Within rev-vdW-DF2, solid Ce(dmap)4 (molecular crystal, P6122, Z = 6 (primitive cell)) (remark: this method missed its lab check on differences between like compounds; this functional's sublimation energies depend on the pseudopotentials) is found to have a vibrationless sublimation energy Δ_subE at 0 K of 132.5 kJ/mol, an estimated sublimation enthalpy ΔH_sub at 298 K (static ΔE_sub − 2RT) of 127.6 kJ/mol, a negative of the intermolecular lattice energy of 134.9 kJ/mol and a single-molecule energy change on optimisation in vacuo from the solid-state geometry of -2.4 kJ/mol.